DFT results

We ran DFT-PBEsol on the band of the umbrella of CH3 bonded to N (6 modes per cell) at the reacting site after the step O-H* + Mo(NMe2)4 → O-Mo(NMe2)3* + HNMe2 on (101)-oriented alpha-cristobalite SiO₂ with 4.9 Q3 Si-OH surface sites per nm² (computational cell 1.6 nm² in area) (remark: not checked against measurements; the product may have lower forms) and found that its IR intensity per cell with the field normal to the surface is 2.0 km/mol.